Calculated properties

When the (010) surface of Ge4Ru2Y3 [C2/m] (d_slab = 4.3 Å) is calculated with r²SCAN, the specific surface energy is 1.53 J/m².
When the (10-10) surface of Cs2InBiI6 [R-3] (5.1 Å film) is calculated with HSE06, the specific surface energy is 0.11 J/m².
When the (11-20) surface of AuH2Li [R-3m] (d_slab = 14.1 Å) is calculated with optB86b-vdW (remark: doubtful: it includes the strain energy of another functional's geometry), the specific surface energy is 0.51 J/m².
When the (001) surface of Li2O [P42/mnm] (d_slab = 13.8 Å) is calculated with rev-vdW-DF2 (remark: doubtful: it includes the strain energy of another functional's geometry), the specific surface energy is 1.29 J/m².
We ran HSE12s on the (11-20) surface of CuIrS2 [R-3m] (d_slab = 10.7 Å) (remark: doubtful: it includes the strain energy of another functional's geometry) and found that its specific surface energy is 1.13 J/m².
We ran HSE06 on the (10-10) surface of AgSnY [P63mc] (d_slab = 8.1 Å) (remark: doubtful: it includes the strain energy of another functional's geometry) and found that its specific surface energy is 1.31 J/m².
When the (10-10) surface of Ti3Pd3Ge2Si [P-62m] (17.0 Å film) is calculated with SevenNet-l3i5 (machine-learned potential), the specific surface energy is 1.59 J/m².
We ran mBEEF on the (11-20) surface of CaZnSbH [R3m] (6.4 Å film) (remark: doubtful: it includes the strain energy of another functional's geometry) and found that its specific surface energy is 0.50 J/m².
When the (11-20) surface of RbIrTe2 [R-3m] (4.1 Å film) is calculated with r²SCAN, the specific surface energy is 0.47 J/m².
We ran optPBE-vdW on the (11-20) surface of MgSc2Hf [R-3m] (11.1 Å film) (remark: doubtful: it includes the strain energy of another functional's geometry) and found that its specific surface energy is 1.32 J/m².
When the (010) surface of ordered Zr0.5Ti0.5PtSi [Pmc21] (d_slab = 7.4 Å) is calculated with LDA (VWN) (remark: doubtful: it includes the strain energy of another functional's geometry), the specific surface energy is 2.59 J/m².
We ran optB88-vdW on the (100) surface of AsAuSn [C2] (d_slab = 16.7 Å) and found that its specific surface energy is 0.54 J/m².